α-cristobalite SiO2(101) surface with 4.9 single silanol groups per nm², C atom (in a molecule with no bond to the surface; bonded to 3 H and N; one of 4 alike) of intact adsorbed Hf(NEtMe)4, areal coverage of 0.61 per square nanometer by r2SCAN ΔSCF on r2SCAN+rVV10 geometries (remark: not checked against measurements; at best metastable, as a reacted form is lower) => core-level shift of C 1s, referenced to C bonded to 3 H and N in isolated Hf(NEtMe)4, mean of 4 such atoms 0.03 eV, ground-state (initial-state) contribution to the C 1s binding-energy shift relative to C bonded to 3 H and N in gaseous Hf(NEtMe)4, averaged over 4 such atoms 0.38 eV, C 1s CLS final-state contribution (ref. C bonded to 3 H and N, gaseous Hf(NEtMe)4, mean over 4 such atoms) -0.35 eV
Ru(0001), with a quarter layer of O in hcp hollows (2×2), C atom (bonded to 3 H and C; one of 3 alike) of intact adsorbed tBuCOOH, coverage 0.99 per nm² by RPBE ΔSCF on r2SCAN+rVV10 geometries (remark: not checked against measurements; the hole is probably overscreened in this small cell; a charge-transfer final state, so the main line may lie higher) => core-level C 1s binding-energy shift (relative to C bonded to 3 H and C in gaseous tBuCOOH, a mean over 3 such atoms, after adding the adsorbate-free surface's work function) -0.03 eV
aminated m-HfO2(001) (3.8 μ-NH2 nm⁻², 3.8 μ-OH nm⁻²), C atom (in C5H7O2; bonded to O and 2 C; one of 2 alike) of reacted acetylacetone (enol) (split into C5H7O2 (on Hf) and H (on N)), areal coverage of 0.95 per square nanometer by r2SCAN ΔSCF on r2SCAN+rVV10 geometries (remark: not checked against measurements; the surface is metastable, as it has a lower form; other products may be lower; less sure, as electrons probably drifted into a level that the hole pulls down) => C 1s XPS binding-energy shift w.r.t. C bonded to O and 2 C in gas-phase 2,4-pentanedione (Hacac), bond lengths C-O 1.25 Å and C-C 1.43 to 1.50 Å -0.99 eV, final-state (screening) part of the C 1s shift (relative to C bonded to O and 2 C in gaseous Hacac, C-O 1.25 Å, C-C 1.43 to 1.50 Å) -1.61 eV
Si(100)-(2×1), with one OH and one H on each dimer, and every OH on the same side of the row, C atom (in CH2; bonded to 2 H, and to 2 Si of the surface) of reacted CH2 (inserted into a surface Si-Si bond), coverage 0.85 per nm² by HSE06 ΔSCF on r2SCAN+rVV10 geometries (remark: not checked against measurements; the surface is metastable, as it has a lower form; other products may be lower) => C 1s core-level shift with respect to C bound to 4 H atoms in gaseous CH4 -2.71 eV
bare β-Ga2O3(010), C atom (in C4H10AlO; bonded to H, O and 2 C) of reacted AlMe2(OiPr) (split into C4H10AlO (on Ga and O) and CH3 (on Ga)), coverage 0.73 per nm² by r2SCAN ΔSCF on r2SCAN+rVV10 geometries (remark: not checked against measurements; the surface is metastable, as it has a lower form; other products may be lower) => C 1s core-level shift with respect to C bound to H, O and 2 C in gas-phase dimethylaluminum isopropoxide 0.02 eV, initial-state part of the C 1s shift (relative to C bonded to H, O and 2 C in gaseous AlMe2(OiPr)) 1.03 eV, final-state effect on the C 1s binding-energy shift with respect to C bonded to H, O and 2 C in gaseous dimethylaluminum isopropoxide -1.01 eV
(10-10)-oriented AlN whose outermost Al atoms each carry one NH2 and whose outermost N atoms each carry one H, C atom (bonded to 3 H and N; one of 8 alike) of intact adsorbed Hf(NMe2)4, areal coverage of 1.08 per square nanometer by r2SCAN ΔSCF on r2SCAN+rVV10 geometries (remark: not checked against measurements) => C 1s binding-energy shift relative to gas-phase Hf(NMe2)4 (C bonded to 3 H and N), averaged over 8 atoms of this kind -1.42 eV, initial state contribution to the C 1s XPS shift relative to C bonded to 3 H and N in Hf(NMe2)4 vapour, mean of 8 such atoms -0.52 eV, relaxation part of the C 1s core-level binding-energy shift relative to C with 3 H and N neighbors in isolated gas-phase tetrakis(dimethylamino)hafnium, averaged over 8 such atoms -0.90 eV
clean (0001) surface of β-Si3N4, C atom (in C8H12Pt; bonded to H and 2 C, and to Si of the surface) of reacted Pt(MeCp)Me3 (split into C9H15Pt (on N and Si) and H (on N)), areal coverage of 0.67 per square nanometer by HSE06 ΔSCF on r2SCAN+rVV10 geometries (remark: not checked against measurements; the surface is metastable, as it has a lower form; other products may be lower) => core-level C 1s binding-energy shift (relative to C bonded to H, 2 C and Pt in gaseous Pt(MeCp)Me3, a mean over 2 such atoms) -0.42 eV
bare Cu(100), C atom (in CH3; bonded to 3 H, and to 2 Cu of the surface) of the adsorbed product of the step AlMe3 → AlMe2* + Me*, coverage 0.99 per nm² by PBEsol ΔSCF on r2SCAN+rVV10 geometries (remark: not checked against measurements; the product may have lower forms) => ΔBE(C 1s) vs. C bonded to 3 H and Al in AlMe3(g) (adsorbate-free surface work function added) -1.44 eV
clean W(110), C atom (bonded to H, 2 C and Ru; one of 4 alike) of intact adsorbed RuCp2, areal coverage of 0.88 per square nanometer by r2SCAN ΔSCF on r2SCAN+rVV10 geometries (remark: not checked against measurements; partly dissociated, with a bond stretched by over 18%) => C 1s core-level shift relative to C bonded to H, 2 C and Ru in gas-phase RuCp2 (adsorbate-free surface's work function added) -0.68 eV, initial-state part of the C 1s shift (relative to C bonded to H, 2 C and Ru in gaseous RuCp2, after adding the adsorbate-free surface's work function) 1.57 eV, final-state (screening) part of the C 1s shift (relative to C bonded to H, 2 C and Ru in gaseous RuCp2, after adding the adsorbate-free surface's work function) -2.25 eV
bare Co(0001), C atom (in C11H10Co2O5; bonded to 2 C and 2 Co) of the adsorbed product of the step CCTBA → CO* + C11H10Co2O5* (CCTBA dissociates at its Co-C bond), coverage 1.19 per nm² by r2SCAN ΔSCF on r2SCAN+rVV10 geometries (remark: not checked against measurements; the product may have lower forms) => core-level C 1s binding-energy shift (relative to C bonded to 2 C and 2 Co in gaseous CCTBA, after adding the adsorbate-free surface's work function) -1.67 eV, initial-state part of the C 1s shift (relative to C bonded to 2 C and 2 Co in gaseous CCTBA, after adding the adsorbate-free surface's work function) 0.42 eV, final-state (screening) part of the C 1s shift (relative to C bonded to 2 C and 2 Co in gaseous CCTBA, after adding the adsorbate-free surface's work function) -2.09 eV
fluorinated bixbyite In2O3(111) at a bridging F coverage of 3.4 nm⁻², C atom (in C3H9Si; bonded to 3 H and Si; one of 3 alike) of reacted SiMe3Cl (split into C3H9FSi (with F from the slab, with no bond to the surface) and Cl (on In)), areal coverage of 0.56 per square nanometer by PBEsol ΔSCF on r2SCAN+rVV10 geometries (remark: not checked against measurements; other products may be lower) => C 1s XPS chemical shift vs. C bonded to 3 H and one Si in gas-phase TMCS -0.38 eV
hydroxylated monoclinic ZrO2(-111), with 4.5 bridging OH per nm², C atom (bonded to 2 H, C and Al; C-C 1.53 Å, C-Al 2.01 Å) of intact adsorbed AlEt3, coverage 0.75 per nm² by r2SCAN ΔSCF on r2SCAN+rVV10 geometries (remark: not checked against measurements; a bond of the surface opens) => C 1s binding energy shift relative to C bonded to 2 H, C and Al in gas-phase triethylaluminum -1.64 eV, ΔEIS(C 1s) relative to C bonded to 2 H, C and Al in gaseous AlEt3 -0.32 eV, final-state (screening) contribution to the C 1s core-level shift relative to C bonded to 2 H, C and Al in gaseous AlEt3 -1.32 eV